DFT results

Th2N (space group R-3m); r2SCAN meta-GGA (remark: the magnetic order is undecided); maximum on-site magnetic moment: 0.08 μ_B; magnetic polarization J: 0.12 T; Fermi-level spin polarization magnitude: 20 %
Ba4Ir6O19 (space group I23), neutral O vacancy; r2SCAN meta-GGA; M_tot(with vacancy) − M_tot(pristine): 0.00 μ_B
LiTiTa3N5 (space group Cmcm, No. 63); r2SCAN meta-GGA; density ρ: 11.20 g/cm^3; energy above the lowest-energy combination of other phases: -1 meV atom⁻¹; E_coh: 6.92 eV per atom; total DOS at the Fermi energy: 0.04 per eV per atom
CaNi4In (space group F-43m, No. 216); r2SCAN meta-GGA; volume: 14 Å^3/atom